Simulation summary

Within r²SCAN+rVV10, a Si atom (in F3Si; bonded to 3 F, and to N of the surface) of reacted SiF4 (split into F3Si (on N and Si) and F (on Si)) on bare (0001) β-Si$_{3}$N$_{4}$ (adsorbed at a surface density of 0.67 × 10¹⁴ per cm²) (remark: the surface is metastable, as it has a lower form; other products may be lower) is found to have a shortest bond length Si-F of 1.55 Å, a longest bond length Si-F of 1.68 Å, a bond length Si-N (to the surface) of 1.67 Å and a height above the adsorbate-free surface's top heavy atom of 1.2 Å.